Calculations on Cd-site Al in rhombohedral MgCdHg2Te4 (magnesium cadmium mercury telluride) (R3m, no. 160) (on 1 of 4 sublattice sites) with r2SCAN+rVV10 (remark: doubtful) yield a ΔE_sub of 0.75 eV.
With DFT (PBEsol), we obtain for a (11-20)-oriented surface of rhombohedral ScInTe2 (scandium indium telluride) (R-3m, no. 166) (10.4 Å thin film) a surface energy σ of 0.54 J m-2.
With HSE12, we obtain for tetragonal Ti2Pt2NiCuZn2 (P-4m2, no. 115) a D(E) averaged from about 0.4 eV below to about 0.4 eV above EF of 0.481 states/eV per atom.
Calculations on monoclinic Cs6GaBAs4 (C2, no. 5) with MS0 yield a mixing energy relative to Cs3BAs2 and Cs3GaAs2 in the C2/c structure of 6.609 meV per atom.
With DFT (PBEsol), we obtain for Mo-site In (site 1 of 2) in hexagonal BaMo6Te6 (barium molybdenum telluride) (P-6, no. 174) (on 1 of 12 sublattice sites) a calculated largest spacing between adjacent energy levels near the Fermi level of 0.291 eV and a calculated energy of the lowest unoccupied state relative to the highest occupied state of 0.000 eV.
Calculations on the neutral Ru vacancy (site 4 of 4) in tetragonal Ru4IrNiAl6 intermetallic (P4mm, no. 99) (supercell size: 48 atoms) with hybrid DFT (HSE06) yield a D(E) averaged from about 0.4 eV below to about 0.4 eV above EF of 0.350 states/eV per atom.
With BEEF-vdW, we obtain for a (111) film of TiAl3 (about 11 Å thick, with Ir for the outermost Al) a work function φ of 4.54 eV.
With HSE12s, we obtain for a (100)-oriented surface of tetragonal RbKCaH4 (rubidium potassium calcium hydride) (I4mm, no. 107) (8.8 Å thin film) a calculated Eg (direct) of 4.083 eV.